{"compound": "Ca3MnO4", "space_group": "C2/m", "method": "r2SCAN+U", "rms displacement of Ca along the a axis at 298 K [angstrom]": 0.070, "rms vibrational amplitude of Ca in the b direction at 298 K [angstrom]": 0.068, "298 K rms displacement ⟨u_c²⟩^(1/2) of calcium atoms [angstrom]": 0.070, "rms displacement of Mn along the a axis at 298 K [angstrom]": 0.084, "rms vibrational amplitude of Mn in the b direction at 298 K [angstrom]": 0.093, "298 K rms displacement ⟨u_c²⟩^(1/2) of manganese atoms [angstrom]": 0.088}
{"compound": "half-Heusler NbIrGe", "method": "r²SCAN", "elastic tensor component C11 [GPa]": 290, "elastic tensor component C12 [GPa]": 164, "elastic tensor component C44 [GPa]": 102}